Calculated properties

Compound  Case  Theory  Remark  Contribution of the assigned motion to the band [%]
α-cristobalite SiO2(101) with 4.9 single silanols per nm²  band of the skeletal bend at CH bonded to two C and Zr (mixed with the bend of CH bonded to two C and Zr; skeletal bend at Zr bonded to five C, two N and O; the higher in wavenumber of 2 such; 2 modes per cell) at the reacting site after the step O-SiMe3* + ZrCp(NMe2)3 → O-Zr(C5H5)(NMe2)2* + SiMe3(NMe2) (earlier: SiMe3(NMe2) binds at O-H and loses NMe2 as HNMe2), 1.6 nm² cell  r²SCAN+rVV10  the product may have lower forms  55
hydroxylated (-111) face of monoclinic-phase HfO2 with singly coordinated OH at 2.3 nm⁻² and bridging OH at 2.3 nm⁻²  band of the Hf-Cl stretch of Cl bonded to Hf (2 modes per cell) at the reacting site after the step O-HfCl3* + H2O → O-HfCl2(OH)* + HCl (earlier: HfCl4 binds at O-H and loses Cl as HCl), 1.3 nm² supercell  r²SCAN+rVV10  the product may have lower forms; less sure, as it couples to atoms that were held  43
adsorbate-free Mo(110)  band of the umbrella of CH3 bonded to Mo and Si (mixed with the antisymmetric deformation of CH3 bonded to Mo and Si; 3 modes per cell) at the reacting site after the step SiHMe3 → SiMe3* + H*, 1.1 nm² supercell  r²SCAN+rVV10  the product may have lower forms  57
(0001)-oriented SiC (4H polytype) with one OH bonded to each uppermost silicon atom  band of the rock of CH3 bonded to Si (mixed with the Si-O stretch of OH bonded to Si; the highest in wavenumber of 3 such; 3 modes per cell) at the reacting site after the step O-H* + SiMe3(NMe2) → O-SiMe3* + HNMe2, 1.0 nm² supercell  r²SCAN+rVV10  an idealized termination; the product may have lower forms  60
amorphous InGaZnO4 surface with 6.9 OH groups per nm²  band of the bend of OH bonded to Ga and In (mixed with the bend of OH bonded to two Zn; the 3rd highest in wavenumber of 4 such; one mode per cell) at the reacting site before the step O-H* + O-WF5* → (O)2WF4* + HF (earlier: WF6 binds at O-H and loses F as HF), 1.2 nm² supercell  r²SCAN+rVV10  one small patch, and a learned potential made the glass  75
hydroxylated MgO(111) surface (13.1 bridging OH/nm²)  band of the antisymmetric Si-C stretch of CH3 bonded to Si (mixed with the rock of CH3 bonded to Si; one mode per cell) at the reacting site after the step O-H* + SiMe3(NMe2) → O-SiMe3* + HNMe2, 0.9 nm² supercell  r²SCAN+rVV10  the product may have lower forms  71
clean Si0.5Ge0.5(001)-2×1  band of the twist of SiH2 bonded to two Si (mixed with the wag of SiH2 bonded to two Si; rock of SiH3 bonded to Si; one mode per cell) at the reacting site after the step Si2H6(g) → Si2H5* + H* (at the two atoms of one dimer (bare Si and bare Si)), 2.5 nm² cell  r²SCAN+rVV10  the product may have lower forms  43
adsorbate-free Ru(0001)  band of the antisymmetric deformation of CH3 bonded to two Ru (mixed with the umbrella of CH3 bonded to two Ru; the higher in wavenumber of 2 such; one mode per cell) at the reacting site after the step AlMe3 → AlMe2* + Me*, 1.0 nm² supercell  r²SCAN+rVV10  the product may have lower forms  71
hydroxyl-terminated α-Al2O3(0001) (15.3 μ-OH/nm²)  band of the Al-O stretch of OH bonded to two Al (mixed with the bend of OH bonded to two Al; one mode per cell) at the reacting site before the step O-H* + (O)2MoF4* → (O)3MoF3* + HF (earlier: MoF6 binds at O-H and loses F as HF, then the grafted group loses F as HF to another O-H), 1.4 nm² supercell  r²SCAN+rVV10  less sure, as it couples to atoms that were held  50
p(2×2) asymmetric-dimer phase of bare Ge(100)  band of the torsion of CH3 bonded to N (4 modes per cell) at the reacting site after the step Hf(NEtMe)4 → Hf(NEtMe)3* + NEtMe*, 1.3 nm² supercell  r²SCAN+rVV10  the product may have lower forms  38
AlN(10-10), with one NH2 on each top Al and one H on each top N  band of the rock of NH2 bonded to Al (mixed with the wag of NH2 bonded to Al; the higher in wavenumber of 2 such; one mode per cell) at the reacting site after the step N-H* + HfCl4 → N-HfCl3* + HCl, 0.9 nm² cell  r²SCAN+rVV10  noisy force constants; the product may have lower forms  40
adsorbate-free Ir(111)  band of the bend of CH bonded to two C and Ir (the 5th highest in wavenumber of 5 such; 3 modes per cell) at the reacting site after the step RuCp2 → Ru(C5H5)* + C5H5*, 1.0 nm² supercell  r²SCAN+rVV10  the product may have lower forms  69